Simulation summary

* RuNiAl2(110) slab [#123], film thickness 12.6 Å: DFT-PBE near-Fermi-level density of states (DOS, window half-width ≈ 0.2 eV) 0.473 states/eV per atom